First-principles data

We ran r2SCAN on r2SCAN+rVV10 geometries on the adsorbed product of the step O-H* + (O)2SiCl2* → (O)3SiCl* + HCl (earlier: SiCl4 binds at O-H and loses Cl as HCl, then the grafted group loses Cl as HCl to another O-H) on amorphous SiO2 with 4.1 OH per nm² (coverage 0.69 per nm²) (remark: one small patch, and a learned potential made the glass; the surface is metastable, as it has a lower form; the product may have lower forms) and found that its shift of the vacuum level by the adsorbate (relative to the adsorbate-free surface) is 0.04 eV.